Calculated properties

With rev-vdW-DF2, we obtain for the fragmentation of the adsorbed aluminum amidinate Al(Me-amd)(C2H5)2 into adsorbed Al(Me-amd)(C2H5) and adsorbed C2H5 on RhAl(110) terminated by a plane of aluminum and rhodium atoms (Me-amd: N,N'-dimethylacetamidinate) a d(Al–C) at the transition state for the bond being cleaved of 2.81 Å, a rigid-slab imaginary frequency at the first-order saddle point, given as a positive number of 89 cm^-1, a net Bader charge on the adsorbate in the activated complex of 0.17 e and a ΔE_ZPE‡ for the forward reaction of 0.02 eV.